Simulation summary

Ni4O(PO4)2 (P2_1/c, No. 14) was studied in r2SCAN+U (remark: the magnetic order is undecided), where its net magnetic moment equals 0.27 μB per atom.
Within r2SCAN+rVV10, Ca6InO8 (Fm-3m, No. 225) (remark: the magnetic order is undecided) is found to have a net magnetic moment of 0.07 μB per atom.
Within r2SCAN+rVV10, CdSb-type zinc monoarsenide is found to have a net magnetic moment of 0.00 μB per atom.
Sb8Se3 (R-3m, No. 166) was studied in r2SCAN+D4, where its net magnetic moment equals 0.00 μB per atom.
ferrielectric copper indium thiophosphate was studied in r2SCAN+rVV10, where its net magnetic moment equals 0.00 μB per atom.
Within r2SCAN, Fe6Ga2B (P-62m, No. 189) is found to have a net magnetic moment of 1.67 μB per atom.
1T-hafnium(IV) telluride (P-3m1, No. 164) was studied in rev-vdW-DF2, where its net magnetic moment equals 0.00 μB per atom.
Within r2SCAN, Zr2SiAs3 (P-4m2) is found to have a net magnetic moment of 0.00 μB per atom.
Within r2SCAN, Cu2ZnSiSeS3 (P1, No. 1) is found to have a net magnetic moment of 0.00 μB per atom.
Within r2SCAN, Ba2GaGe (Amm2, No. 38) (remark: the magnetic order is undecided) is found to have a net magnetic moment of 0.15 μB per atom.
Within r2SCAN, BaZn2Sn2 (P4/nmm, No. 129) is found to have a net magnetic moment of 0.00 μB per atom.
Within r2SCAN, NiIrP (F-43m, No. 216) is found to have a net magnetic moment of 0.00 μB per atom.
MnFeSi2 (Fm-3m, No. 225) was studied in r2SCAN, where its net magnetic moment equals 0.12 μB per atom.
CsBa2Bi2O7 (I4mm, No. 107) was studied in r2SCAN, where its net magnetic moment equals 0.00 μB per atom.
Within HSE06, CuCd2GaTe4 (I-4, No. 82) is found to have a net magnetic moment of 0.00 μB per atom.
NiIrO4 (Cmmm) was studied in r2SCAN+U, where its net magnetic moment equals 0.00 μB per atom.